Computed values

α-quartz SiO$_2$(10$\bar{1}$0) with 7.6 vicinal silanols per nm², etch step (*O)Si(OH)3 + H2O(g) → *OH + Si(OH)4(g) (H2O breaking the last Si-O back bond; once the site has reacted with 2 H2O), 1.31 nm² cell | r2SCAN+rVV10 | zero-point vibrational energy (ZPVE) correction to the barrier height from the adsorbed state: -0.09 eV | ΔZPE (separated reactants → TS): 0.04 eV | vibrational zero-point correction to ΔE$_{ads}$ of the unreacted molecule: 0.13 eV | ZPE correction to the reaction energy (separated reactants → separated products): 0.01 eV